Compound & Symmetry & System & Functional & Remark & Result \\
\hline
Cu2Pd2Er5 & I4/mmm & - & r2SCAN & 4f moments left out & total magnetic moment per atom 0.00 μB/atom \\
GeVO4 & I41md & - & r2SCAN+U & - & ΔE_f -2.20 eV per atom \\
OsInGa2 & P42/mnm & (221) surface & r2SCAN+rVV10 & - & surface energy σ 1.55 J m⁻² \\
Zn3NiMo6N2 & P21 & - & r2SCAN & - & ρ 9.35 g/cm³; ΔE vs. competing phases 21 meV atom⁻¹; crystal binding energy relative to isolated atoms 4.60 eV per atom; N(E_F) 0.49 per eV per atom \\
ScOI & P6cc & - & HSE06 & - & total magnetic moment per atom 0.00 μB/atom \\
TiMnCoNiSb2 & R3m & - & r2SCAN & the magnetic order is undecided & maximum magnetic moment on an individual atom 3.92 Bohr magnetons; spontaneous magnetization 0.46 T; unsigned degree of spin polarisation at E_F 100 %; min(E_non-FM) − E_FM 2 meV per magnetic atom \\
TcMo17S36 & Amm2 & - & r2SCAN+rVV10 & - & maximum magnetic moment on an individual atom 0.41 Bohr magnetons; spontaneous magnetization 0.00 T; min(E_non-FM) − E_FM -5 meV per magnetic atom \\
In23BeAg7MgAs16Se16 & P1 & - & r2SCAN & - & total magnetic moment per atom 0.00 μB/atom \\
Al4Ti6N3 & R-3m & - & r2SCAN & - & ΔE_f -1.17 eV per atom \\
TiTaAuN & P-3m1 & - & r2SCAN, Reuss's bound at 300 K & - & B_R (300 K, r2SCAN) 194.1 GPa \\
In4Cs3B4N4 & P-6m2 & - & r2SCAN+rVV10 & - & shear modulus G 21 GPa; Young's modulus 53 GPa \\
Pt9Mg16 & F-43m & - & r2SCAN & - & volume per atom 17.6 A^3/atom \\